Calculated properties

rVV10 run on Zr2NbReS8 (space group #44), uniaxially strained by +1.5% along [001] finished: V/N = 20.9 Å^3/atom
r2SCAN meta-GGA run on TaNbC2 (space group #164), at 8 gigapascals finished: V/N = 12.7 Å^3/atom